{"formula": "LuInSe2", "sg": "R3m", "xc": "HSE", "cell volume per atom [Å^3/atom]": 27.9}
{"formula": "Pd2AuAl3", "sg": "P4/mmm", "xc": "HSE12s", "cell volume per atom [Å^3/atom]": 14.8}
{"formula": "BaSrNi4", "sg": "Immm", "xc": "r²SCAN", "E_form [eV per atom]": 0.11}
{"formula": "LaLu3O6", "sg": "Pmn21", "case": "+2% biaxial strain in the (100) plane, other dimensions held", "xc": "GGA-PBEsol", "remark": "without LO-TO splitting", "ω_max(Γ) [cm^-1]": 566}